Computed values

Crystal, Space group, System, Functional, Remark, Result
TaPd2In, P4/mmm, -, HSE06, -, average DOS within approximately ±0.2 eV of the Fermi level 0.567 states/eV per atom; mean magnitude of the group velocity on the Fermi surface 5.600 10⁵ m/s; G_H 51.15 GPa; Hill-averaged Young's modulus 139.2 GPa; C11 198.8 GPa; C12 147.9 GPa
Al2O8Si2Sr, P-3, keeping the BaAl2Si2O8 lattice, r2SCAN, -, lowest zone-centre optic mode frequency (negative when imaginary) 77.46 1/cm
Fe3Pt4Ru, I4/mmm, -, MACE-MPA-0 (machine-learned potential), not the ground state, formation enthalpy -0.14 eV/atom
Co2W, Fd-3m, -, r2SCAN, -, volume per atom 12.3 A^3/atom